Simulation summary

According to B3PW91, Cd2SnSe3S (space group Cm) (+3.6% uniaxial strain along [001]) has a calculated smallest direct gap of 2.390 eV.

According to MS-B86bl, Hg5SnSe4Te2 (space group Pmm2) has a density of states within about 0.4 eV of the Fermi level of 0.469 states/eV per atom.

According to DFT (PBEsol), Sc5TiZn6 (space group Immm) has a longitudinal speed of sound in a polycrystal of 5.351 km/s, a transverse speed of sound in a polycrystal of 2.976 km/s and an elastic Debye temperature of 380.5 K.

At the MACE-MPA-0 (machine-learned potential) level, Hf₅Al₄ (space group P6₃/mcm) shows an elastic constant C44 of 52.93 GPa, a Poisson's ratio (Hill average) of 0.273, a longitudinal speed of sound in a polycrystal of 4.514 km/s, a transverse speed of sound in a polycrystal of 2.525 km/s and an elastic Debye temperature of 312.3 K.

According to LAK, YAlO2S (space group P4mm) (-1.2% biaxial strain in the (001) plane) has an onset of strong absorption (10 per μm) of 5.122 eV, a reflectance at 589 nm of 12.77 %, a refractive index at 589 nm of 2.112, an extinction coefficient at 589 nm of 0.000, a refractive index at 193 nm of 2.825 and an extinction coefficient at 193 nm of 0.817.

According to PET-OMat-S (machine-learned potential), LaCrO₄ (space group I4₁/a) (remark: without LO-TO splitting) has a highest zone-center phonon frequency of 765 cm-1.

At the DFT-LDA level, CoPt₂Ni₅ (space group I4/mmm) (uniaxially strained by +0.75% along [001]) shows a calculated band gap of 0.0 eV.

According to DFT (PBEsol), scheelite SrWO₄ (space group I4₁/a) ((110) in-plane biaxial strain of -1.2%) has a volume of 14 Å³/atom.

According to DFT (PBEsol), Pb₂CdSn₃S₆ (space group C2/m) (uniaxially strained by -2% along [100]) has an energy relative to the unstrained cell of 2.937 meV/atom and a uniaxial stress, positive in tension of -1.924 GPa.

According to PET-OMat-S (machine-learned potential), Co₂AuSn (space group P4/mmm) ((100) in-plane biaxial strain of +2%) has an energy relative to the unstrained cell of 7.931 meV/atom and a mean in-plane stress, positive in tension of 4.082 GPa.

At the PBEsol+D3 level, RbPbCl₃ (space group R3̄) shows a calculated band gap of 3.6 eV.

At the EAM (force field) level, Fe₂Pt₃Pd₇ (space group C2/m) shows a shear modulus (Hill average) of 66.24 GPa, a Young's modulus (Hill average) of 181.7 GPa, a Poisson's ratio (Hill average) of 0.371, a longitudinal speed of sound in a polycrystal of 4.783 km/s, a transverse speed of sound in a polycrystal of 2.163 km/s and an elastic Debye temperature of 300.6 K.